## TaSeS (space group P3m1)
r2SCAN+rVV10 results
field gradient Vzz (Ta): -16.1 ×10²¹ V/m²
field gradient's asymmetry (Ta): 0.00
quadrupole coupling size (Ta): 1234 MHz
highest NQR line (Ta): 264 MHz
field gradient Vzz (Se): -2.79 ×10²¹ V/m²
field gradient's asymmetry (Se): 0.00